{"compound": "Au6Pd2Ti", "space_group": "C2/m", "method": "r²SCAN", "g(EF) [per eV per atom]": 0.42}
{"compound": "In3Pt12Mg", "space_group": "P4/mmm", "method": "r²SCAN", "g(EF) [per eV per atom]": 0.80}